We ran r2SCAN on Co8N (space group Fm-3m) (remark: doubtful: it includes the strain energy of another functional's geometry) and found that its enthalpy of formation is 0.06 eV/atom.
When hexagonal La2NiCuAs2 (space group P-6m2, #187) is calculated with OFR2, the enthalpy of formation is -1.09 eV/atom.
When VCo2Si3 (space group R3m) is calculated with PBEsol, the enthalpy of formation is -0.55 eV/atom.
When monoclinic CoVS3 (space group P21/m, #11) is calculated with LAK (remark: doubtful: it includes the strain energy of another functional's geometry), the enthalpy of formation is -0.75 eV/atom.
We ran SevenNet-l3i5 (machine-learned potential) on orthorhombic VPd2 (space group Immm, #71) and found that its enthalpy of formation is -0.27 eV/atom.
When HfV2P (space group Cmcm) is calculated with PET-MAD-S 1.6 (machine-learned potential), the enthalpy of formation is -0.86 eV/atom.
When UCo2Ni2Sn (space group P-4m2) (2 + 2 superlattice) is calculated with PBEsol, the enthalpy of formation is -0.19 eV/atom.
We ran PET-OMat-S (machine-learned potential) on tetragonal MoPdCoNiGe2 (space group P4mm, #99) ((2,2) superlattice) and found that its enthalpy of formation is -0.18 eV/atom.
We ran PBEsol on tetragonal CoSiGe (space group P4/nbm, #125) ((2,2) superlattice) and found that its enthalpy of formation is -0.33 eV/atom.
When YScTa2Ir4Sb4 (space group P21) (2 + 2 superlattice) is calculated with r2SCAN+rVV10 (remark: doubtful: it includes the strain energy of another functional's geometry), the enthalpy of formation is -0.88 eV/atom.
We ran LDA on cubic Fe6SiGe (space group Pm-3, #200) ((1,1) superlattice) and found that its enthalpy of formation is -0.22 eV/atom.
We ran PET-OMat-S (machine-learned potential) on orthorhombic Ge2AsP (space group Aem2, #39) ((2,2) superlattice) and found that its enthalpy of formation is 0.07 eV/atom.
When TaNbMn2Ni4 (space group P4/mmm) (1 + 1 superlattice) is calculated with rSCAN, the enthalpy of formation is -0.19 eV/atom.
We ran AM05 on phi-AgIn2 (space group I4/mcm) and found that its enthalpy of formation is -0.03 eV/atom.
We ran PET-OMAD-S (machine-learned potential) on tetragonal HfZrSi2Se8 (space group I-4, #82) and found that its enthalpy of formation is -0.71 eV/atom.
We ran r2SCAN on tetragonal Nb6CoRh (space group P-4m2, #115) ((2,2) superlattice) and found that its enthalpy of formation is -0.17 eV/atom.